{"compound": "gaseous Hf(OH)", "method": "PBE0-D3(BJ)", "remark": "spin-orbit coupling is treated only roughly", "Hf-L bond length (L bound through O) [angstrom]": 1.857, "intrinsic atomic orbital charge on the central Hf [e]": 0.30, "net Bader charge on the Hf center [e]": 0.66}
{"compound": "the gas-phase dissociation MoOClBr → MoOBr + Cl", "method": "ωB97M-V//ωB97X-D3(BJ)", "remark": "not checked against measurements", "bond dissociation energy at 0 K [eV]": 4.42}
{"compound": "freestanding (110)-oriented tetragonal Hf₀.₅Zr₀.₅O₂ (P42/nmc) thin film with a thickness of 6 cation layers", "system": "3.6 x 3.6 x 5.2 Å reference cell for hkl, interleaved Hf and Zr planes, top and bottom surfaces each with 1 NH₃ adsorbed per 26 Å² cell", "method": "PBEsol on r2SCAN+rVV10 geometries", "remark": "not checked against measurements; it may have no barrier to the lower form; sensitive to the arrangement of H; only metastable", "absolute difference in E_vac between the top and bottom surfaces [eV]": 0.00}
{"compound": "gas-phase dissociative electron attachment e⁻ + TiCl(OEt) → Ti(OEt) + Cl⁻", "method": "ωB97M-V//ωB97X-D3(BJ)", "remark": "not checked against measurements; a ground state's spin is unsure", "0 K thermochemical threshold energy [eV]": 1.70}